a free-standing (010) film of 2 cation layers cut from antipolar orthorhombic (Pbca) HfO2, indexed on a 10.0 × 5.2 × 5.0 Å cell, bare
functional: HSE06 on r²SCAN+rVV10 geometries
remark: not checked against measurements; the film left that phase as it relaxed, and what it became depends on the search; the k-mesh can miss a band edge
energy from the valence band maximum to the vacuum level (average of both surfaces): 9.14 eV
EA (average of both surfaces): 3.54 eV
calculated electronic band gap (counting any surface states): 5.59 eV

a free-standing (112) film of 6 cation layers cut from anatase (I41/amd) TiO2, with 3 H2O taken up on each face per 29 Å² cell
functional: one-shot HSE06 on r²SCAN+rVV10 orbitals and geometries
remark: not checked against measurements; some molecules are loosely bound and turn easily; sensitive to the arrangement of H; the k-mesh can miss a band edge
energy from the valence band maximum to the vacuum level (average of both surfaces): 7.78 eV

T-phase (P42/nmc) ZrO2 (101) film with 5 layers of metal ions and vacuum on both sides, indexed on a 3.6 × 3.6 × 5.2 Å cell, with 1 × (O added as a peroxide) on each face per 45 Å² cell
functional: r²SCAN+rVV10
remark: the same calculation in HSE06 missed its lab check; the k-mesh can miss a band edge
ionisation potential from the bulk valence band maximum averaged over the two faces: 8.19 eV

Pca2_1 Hf0.5Zr0.5O2 (100) slab in vacuum (4 cation layers), polar axis c, Hf and Zr in alternate planes, with 2 × (O replaced by 2 F) on each face per 26 Å² cell
functional: one-shot HSE06 on r²SCAN+rVV10 orbitals and geometries
remark: this method missed its lab check; the k-mesh can miss a band edge
bulk-referenced IP on the positive side of the polarization: 10.15 eV
bulk-referenced ionization potential of the negatively polarized surface: 10.19 eV

a free-standing (100) film of 6 cation layers cut from θ (C2/m) Al2O3, indexed on a 11.8 × 2.9 × 5.6 Å cell, 2×1 cell, with 2 HCl taken up on each face per 33 Å² cell
functional: r²SCAN+rVV10
remark: not checked against measurements; some molecules are loosely bound and turn easily; sensitive to the arrangement of H; the k-mesh can miss a band edge
energy from the valence band maximum to the vacuum level (average of both surfaces): 8.32 eV
EA (average of both surfaces): 3.58 eV
calculated electronic band gap (counting any surface states): 4.74 eV